Simulation summary

Calculations on YInCu2Te4 [P2/m] with DFT (r2SCAN) yield an energy at which optical absorption first reaches 10 per micrometre of 1.534 eV, an optical reflectance for 589 nm light of 36.22 %, a n(589 nm) of 3.598, an optical extinction coefficient at a wavelength of 589 nm of 1.194, a n(193 nm) of 1.444 and an optical extinction coefficient at a wavelength of 193 nm of 2.100.
With hybrid DFT (HSE06), we obtain for Ba2LaAcO4I2 [Amm2] an energy at which optical absorption first reaches 10 per micrometre of 5.471 eV, an optical reflectance for 589 nm light of 10.85 %, a n(589 nm) of 1.982, an optical extinction coefficient at a wavelength of 589 nm of 0.000, a n(193 nm) of 2.777 and an optical extinction coefficient at a wavelength of 193 nm of 0.850.
With DFT (PBEsol), we obtain for NaCuSe [Cmme] (under biaxial strain of +1% in the (001) plane) an energy at which optical absorption first reaches 10 per micrometre of 2.806 eV, an optical reflectance for 589 nm light of 21.83 %, a n(589 nm) of 2.754, an optical extinction coefficient at a wavelength of 589 nm of 0.013, a n(193 nm) of 1.432 and an optical extinction coefficient at a wavelength of 193 nm of 1.424.
With hybrid DFT (HSE06), we obtain for Cs2CdSbH [P21/m] (in the Cs2CdAsH lattice) an energy at which optical absorption first reaches 10 per micrometre of 2.218 eV, an optical reflectance for 589 nm light of 26.78 %, a n(589 nm) of 3.132, an optical extinction coefficient at a wavelength of 589 nm of 0.187, a n(193 nm) of 1.636 and an optical extinction coefficient at a wavelength of 193 nm of 1.244.
With r²SCAN+rVV10, we obtain for CdCuMg2O4 [Pmm2] an energy at which optical absorption first reaches 10 per micrometre of 2.953 eV, an optical reflectance for 589 nm light of 15.84 %, a n(589 nm) of 2.319, an optical extinction coefficient at a wavelength of 589 nm of 0.076, a n(193 nm) of 1.722 and an optical extinction coefficient at a wavelength of 193 nm of 1.059.
With M08-HX, we obtain for Cu2ZnSnS4 [Pmn21] an energy at which optical absorption first reaches 10 per micrometre of 4.599 eV, an optical reflectance for 589 nm light of 15.47 %, a n(589 nm) of 2.296, an optical extinction coefficient at a wavelength of 589 nm of 0.000, a n(193 nm) of 2.608 and an optical extinction coefficient at a wavelength of 193 nm of 0.771. Measurements on Cu2ZnSnS4 (I-4) find a refractive index of 1.912 (at 193.7 nm, 300 K, spectroscopic ellipsometry).
Calculations on Si2C3 [C2/m] with hybrid DFT (HSE06) yield an energy at which optical absorption first reaches 10 per micrometre of 3.423 eV, an optical reflectance for 589 nm light of 25.83 %, a n(589 nm) of 3.067, an optical extinction coefficient at a wavelength of 589 nm of 0.000, a n(193 nm) of 3.179 and an optical extinction coefficient at a wavelength of 193 nm of 1.662.
With DFT (PBEsol), we obtain for orthorhombic CsPbBr3 [Pnma] (-2.4% axial strain along [010] at fixed cross-section) an energy at which optical absorption first reaches 10 per micrometre of 3.664 eV, an optical reflectance for 589 nm light of 15.99 %, a n(589 nm) of 2.333, an optical extinction coefficient at a wavelength of 589 nm of 0.000, a n(193 nm) of 1.130 and an optical extinction coefficient at a wavelength of 193 nm of 0.955.
Calculations on CsKGe2Sb2 [P3m1] with hybrid DFT (HSE06) yield an energy at which optical absorption first reaches 10 per micrometre of 1.741 eV, an optical reflectance for 589 nm light of 36.85 %, a n(589 nm) of 3.777, an optical extinction coefficient at a wavelength of 589 nm of 1.052, a n(193 nm) of 0.900 and an optical extinction coefficient at a wavelength of 193 nm of 1.820.
Calculations on GeO [P4/nmm] with DFT (r2SCAN) yield an energy at which optical absorption first reaches 10 per micrometre of 2.931 eV, an optical reflectance for 589 nm light of 24.31 %, a n(589 nm) of 2.945, an optical extinction coefficient at a wavelength of 589 nm of 0.000, a n(193 nm) of 2.288 and an optical extinction coefficient at a wavelength of 193 nm of 1.657. As measured, GeO (amorphous) has a refractive index of 1.78.
Calculations on Ge [P43212] with DFT (PBEsol) yield an energy at which optical absorption first reaches 10 per micrometre of 0.975 eV, an optical reflectance for 589 nm light of 65.69 %, a n(589 nm) of 5.887, an optical extinction coefficient at a wavelength of 589 nm of 4.605, a n(193 nm) of 0.765 and an optical extinction coefficient at a wavelength of 193 nm of 2.498. When Ge (amorphous) is measured, the refractive index is 4 (long-wavelength limit).
Calculations on chalcopyrite MgSiAs2 (-4.5% biaxial (100) strain at constant perpendicular cell length) with HLE17 yield an energy at which optical absorption first reaches 10 per micrometre of 2.900 eV, an optical reflectance for 589 nm light of 27.07 %, a n(589 nm) of 3.169, an optical extinction coefficient at a wavelength of 589 nm of 0.001, a n(193 nm) of 1.839 and an optical extinction coefficient at a wavelength of 193 nm of 2.349.